DFT results

[r2SCAN+rVV10] ZrO2, tetragonal, S.G. P42/nmc, cation sites 6.25% Y and 6.25% Ta, film constrained in plane to the (001) net of the polar phase, biaxially strained by 0%, own lowest-energy orientation, alloy modeled by one Zr28Y2Ta2O64 SQS: effective coordination number of oxygen = 3.1, d_mean(O), bond length = 2.137 Å